When an O atom (bonded to 2 In and 2 Zn; 3.88 Å from the defect) at interstitial H (charge +1; as a hydroxyl; nearest metals Ga at 2.3 Å, In at 2.5 Å, In at 2.8 Å, In at 3.1 Å and Zn at 3.2 Å) in amorphous InGaZnO4 quenched at 3 K/ps is calculated with DFT-r2SCAN (remark: not checked against measurements; a learned potential made the glass; without the cell's charged background, about 0.2 eV higher per unit of positive charge; with the core hole its sign may differ), the O 1s XPS binding energy shift (initial-state approximation) referenced to the mean of all O sites in the defect-free film is 0.41 eV and the defect-induced initial-state shift in the O 1s binding energy of the same atom is 0.04 eV.